Calculated properties

compound & system & theory & remark & log10 of the barrier-crossing rate in s⁻¹ per vacant site from the gas phase at 100 °C and 1 Torr & log10 of the barrier-crossing rate in s⁻¹ per vacant site from the gas phase at 200 °C and 1 Torr & log10 of the barrier-crossing rate in s⁻¹ per vacant site from the gas phase at 300 °C and 1 Torr & log10 of the barrier-crossing rate in s⁻¹ per vacant site from the gas phase at 400 °C and 1 Torr \\
\hline
SiO2(101) (α-cristobalite, 4.9 single silanols/nm²) & reaction O-TaCl4* + H2 → O-TaHCl3* + HCl (co-reactant's ligand exchange; following O-H* + TaCl5 → O-TaCl4* + HCl; the grafted Ta is bonded to one O and one OH of the surface), in-plane supercell area of 1.63 nm² & transition-state theory on HSE06-D3(BJ)//r2SCAN+rVV10 with a ωB97M-V cluster correction & r2SCAN+rVV10 missed its lab check on barriers & -13.2 & -9.4 & -6.9 & -5.2 \\